Computed values

Q: What does HSE06 give for OsS2Cl12 [C2/m] (lattice fixed to that of OsS2Br12)?
A: The computed bandgap is 1.3 eV.

Task: estimate the r²SCAN+SOC result for ZrSi2 [P6222].
Answer: computed bandgap 0.0 eV
Measurements on ZrSi2 (phase not stated) find a band gap of 0 eV (metallic, no gap).